Simulation summary

Compound	Case	Functional	Deformation energy of the surface [eV]	Deformation energy of the adsorbate [eV]	Interaction energy of the deformed adsorbate and surface [eV]	Nonlocal dispersion term of the adsorption energy [eV]
B(OMe)3 adsorbed on α-cristobalite SiO2(101) with 4.9 single silanols per nm²	non-dissociative adsorption, θ = 0.61 nm⁻²	r²SCAN+rVV10	0.38	0.04	-1.37	-0.36